With r²SCAN+rVV10, we obtain for the reaction Si-O + CH3OH → Si-OCH3 + H-O of one molecule with one Si-O bond in non-crystalline SiOCN with 11 atom % H (represented by Si₄₀O₄₀N₁₈C₁₀H₁₄) (at one 1.64 Å bond picked as typical, with the attacked Si bonded to 2 O and 2 C, and the leaving O to 2 Si at an angle of 120° to the bond, at the transition state) (remark: the glass is a bond-switching model; other bonds change too; the attacked bond doesn't fully break) an imaginary frequency (rest of the glass fixed) of 276 cm-1, a Si···O separation of the attacked centre and the leaving atom of 1.77 Å, an internuclear distance r between the attacked silicon and the oxygen of the attacking molecule of 2.47 Å, a distance between the O of the molecule and the transferred H of 1.62 Å and an O···H distance (leaving atom to transferred atom) of 1.01 Å.
Calculations on the reaction Ca-O + H2 → Ca-H + H-O of one molecule with one Ca-O bond in amorphous CaMgSi2O6 (at one 2.45 Å bond picked for a low product, with the attacked Ca bonded to 5 O, and the leaving O to 1 Si, 1 Mg and 1 Ca at angles of 98° and 137° to the bond, at the transition state) with r²SCAN+rVV10 (remark: a learned potential made the glass; other bonds change too) yield an imaginary frequency (rest of the glass fixed) of 312 cm-1, a Ca···O separation of the attacked centre and the leaving atom of 3.46 Å, a Ca–H attack distance (target atom to the attacking atom of the molecule) of 2.20 Å, a H–H separation between the attacking and transferring atoms of the molecule of 1.56 Å and an O···H distance (leaving atom to transferred atom) of 1.00 Å.
With r²SCAN+rVV10, we obtain for the reaction Te-O + NH3 → Te-NH2 + H-O of one molecule with one Te-O bond in TeO₂ with an amorphous structure (at one 2.03 Å bond picked as typical, with the attacked Te bonded to 4 O, and the leaving O to 2 Te at an angle of 123° to the bond, at the transition state) (remark: a learned potential made the glass; the attacked bond doesn't fully break) an imaginary frequency (rest of the glass fixed) of 748 cm-1, a Te···O separation of the attacked centre and the leaving atom of 2.37 Å, an internuclear distance r between the attacked tellurium and the nitrogen of the attacking molecule of 2.17 Å, a distance between the N of the molecule and the transferred H of 1.43 Å and an O···H distance (leaving atom to transferred atom) of 1.14 Å.
With r²SCAN+rVV10, we obtain for the reaction Al-O + H2 → Al-H + H-O of one molecule with one Al-O bond in HfAl₂O₅ with an amorphous structure (at one 1.82 Å bond picked as typical, with the attacked Al bonded to 5 O, and the leaving O to 3 Al at angles of 98° and 132° to the bond, at the transition state) (remark: a learned potential made the glass; other bonds change too; the attacked bond doesn't fully break) an imaginary frequency (rest of the glass fixed) of 639 cm-1, an Al···O separation of the attacked centre and the leaving atom of 2.11 Å, an Al–H attack distance (target atom to the attacking atom of the molecule) of 1.72 Å, a H–H separation between the attacking and transferring atoms of the molecule of 1.15 Å and an O···H distance (leaving atom to transferred atom) of 1.13 Å.
With r²SCAN+rVV10, we obtain for the reaction Si-O + H2 → Si-H + H-O of one molecule with one Si-O bond in Zn₂SiO₄ with an amorphous structure (at one 1.6 Å bond picked as typical, with the attacked Si bonded to 4 O, and the leaving O to 1 Si and 2 Zn at angles of 96° and 149° to the bond, at the transition state) (remark: a learned potential made the glass; other bonds change too; reducing the cations instead may be far more favourable; the attacked bond doesn't fully break) an imaginary frequency (rest of the glass fixed) of 1181 cm-1, a Si···O separation of the attacked centre and the leaving atom of 1.68 Å, a Si–H attack distance (target atom to the attacking atom of the molecule) of 1.83 Å, a H–H separation between the attacking and transferring atoms of the molecule of 1.08 Å and an O···H distance (leaving atom to transferred atom) of 1.17 Å.
Calculations on the reaction W-O + H2 → W-H + H-O of one molecule with one W-O bond in amorphous WO3 (at one 1.69 Å bond picked as typical, with the attacked W bonded to 5 O, and the leaving O to 1 W, at the transition state) with r²SCAN+rVV10 (remark: a learned potential made the glass; its cells are open ones, with large voids; reducing the cations instead may be far more favourable; the attacked bond doesn't fully break) yield an imaginary frequency (rest of the glass fixed) of 1445 cm-1, a W···O separation of the attacked centre and the leaving atom of 1.81 Å, a W–H attack distance (target atom to the attacking atom of the molecule) of 1.93 Å, a H–H separation between the attacking and transferring atoms of the molecule of 1.13 Å and an O···H distance (leaving atom to transferred atom) of 1.18 Å.
Calculations on the reaction As-Se + HCl → As-Cl + H-Se of one molecule with one As-Se bond in As₂Se₃ with an amorphous structure (at one 2.42 Å bond picked as typical, with the attacked As bonded to 3 Se, and the leaving Se to 2 As at an angle of 100° to the bond, at the transition state) with r²SCAN+rVV10 (remark: a learned potential made the glass; a higher saddle may lie on the way) yield an imaginary frequency (rest of the glass fixed) of 48 cm-1, an As···Se separation of the attacked centre and the leaving atom of 2.92 Å, an internuclear distance r between the attacked arsenic and the chlorine of the attacking molecule of 2.52 Å, a distance between the Cl of the molecule and the transferred H of 2.87 Å and a Se···H distance (leaving atom to transferred atom) of 1.50 Å.
With r²SCAN+rVV10, we obtain for the reaction Si-O + H2S → Si-SH + H-O of one molecule with one Si-O bond in HfSiO₄ with an amorphous structure (at one 1.62 Å bond picked as typical, with the attacked Si bonded to 4 O, and the leaving O to 2 Si at an angle of 138° to the bond, at the transition state) (remark: a learned potential made the glass) an imaginary frequency (rest of the glass fixed) of 601 cm-1, a Si···O separation of the attacked centre and the leaving atom of 1.85 Å, an internuclear distance r between the attacked silicon and the sulfur of the attacking molecule of 2.38 Å, a distance between the S of the molecule and the transferred H of 1.65 Å and an O···H distance (leaving atom to transferred atom) of 1.17 Å.
With r²SCAN+rVV10, we obtain for the reaction Si-Si + CH3OH → Si-OCH3 + H-Si of one molecule with one Si-Si bond in hydrogenated amorphous silicon, with 10% H (modelled as H12Si108) (at one 2.45 Å bond picked for a low transition state, with the attacked Si bonded to 1 H and 3 Si, and the leaving Si to 4 Si at angles of 109°, 119° and 122° to the bond, at the transition state) (remark: a learned potential made the glass) an imaginary frequency (rest of the glass fixed) of 496 cm-1, an internuclear distance r(Si–Si), attacked atom to leaving atom of 3.22 Å, an internuclear distance r between the attacked silicon and the oxygen of the attacking molecule of 1.76 Å, a distance between the O of the molecule and the transferred H of 1.10 Å and a Si···H distance (leaving atom to transferred atom) of 2.15 Å.
With r²SCAN+rVV10, we obtain for the reaction B-O + CH3OH → B-OCH3 + H-O of one molecule with one B-O bond in borophosphosilicate glass (Si₂₈B₆P₄O₇₅, B:P:Si = 3:2:14) (at one 1.36 Å bond picked as typical, with the attacked B bonded to 3 O, and the leaving O to 1 B and 1 Si at an angle of 139° to the bond, at the transition state) (remark: the glass is a bond-switching model) an imaginary frequency (rest of the glass fixed) of 1155 cm-1, a B···O separation of the attacked centre and the leaving atom of 1.61 Å, an internuclear distance r between the attacked boron and the oxygen of the attacking molecule of 1.51 Å, a distance between the O of the molecule and the transferred H of 1.27 Å and an O···H distance (leaving atom to transferred atom) of 1.19 Å.